PBEsol predicts that Na$_2$AuCoO$_4$ (Pm) (biaxially strained by +2% in the (100) plane) has a unit-cell parameter a of 3.659 angstrom, a b lattice parameter of 5.641 angstrom, a unit cell dimension c of 5.900 angstrom, a density of 5.248 g/cm3, a mean nearest-neighbor separation of 1.991 angstrom and a shortest center-to-vertex distance in the Na coordination polyhedron of 2.366 angstrom. PET-OMat-S (machine-learned potential) gives rock-salt cadmium oxide a Voigt–Reuss–Hill shear modulus of 42.26 GPa, a Hill-averaged Young's modulus of 113.7 GPa, an elastic stiffness coefficient c$_{11}$ of 174.8 GPa, an elastic stiffness coefficient c$_{12}$ of 96.48 GPa, an elastic stiffness coefficient c$_{44}$ of 44.48 GPa and a polycrystalline Poisson's ratio ν (Hill average) of 0.345. PBEsol predicts that Cs$_2$SrClI$_3$ (Immm) has an E$_f$ of -1.9 eV atom⁻¹. OFR2 gives ScMnRuGe$_2$ (I$\bar{4}$m2) a DOS within ~0.2 eV of E$_F$ of 0.342 states/eV per atom, an electron spin polarization in an energy window around E$_F$ of 30.55 % and a largest atomic spin magnetic moment of 2.880 Bohr magnetons. r²SCAN gives ilmenite NiTiO3 (R-3) (at 4 GPa) a theoretical bandgap energy of 2.1 eV. MACE-MPA-0 (machine-learned potential) gives ordered In$_{0.25}$Al$_{0.75}$Sb$_{0.5}$As$_{0.5}$ (R3m) (biaxially strained by -1.5% in the (0001) plane) a cell volume per atom of 27 Å³/atom. BEEF-vdW gives BaAgZn$_6$ (P4/mmm) a DOS within ~0.2 eV of E$_F$ of 0.511 states/eV per atom. PET-OMat-S (machine-learned potential) gives Ni5CuAl4 (P4/mmm) a bulk modulus B of 161 GPa. In the lab, Zr2Si (I4/mcm) shows a formation enthalpy of -50 kcal/mol (CuAl2 type, 298 K). HSE06 predicts that Zr2Si (I4/mcm) (remark: doubtful: it includes the strain energy of another functional's geometry) has an E$_f$ of -0.9 eV atom⁻¹. PBEsol predicts that Nb$_3$Co$_4$Ag (P3m1) has a density of 9.244 g/cm3, a mean nearest-neighbor separation of 2.534 angstrom, a unit-cell parameter a of 2.715 angstrom, a unit cell dimension c of 17.51 angstrom and a mean distance between the niobium site and the 12 closest atoms of 2.788 angstrom. rVV10 gives CI$_3$F$_3$Si (C2/m) a theoretical bandgap energy of 2.4 eV. PBEsol predicts that ordered Hf$_{0.5}$Zr$_{0.5}$TiPd (I4/mmm) (I4/mmm-type order, 80% pairs of dissimilar atoms) has an E$_f$ of -0.5 eV atom⁻¹.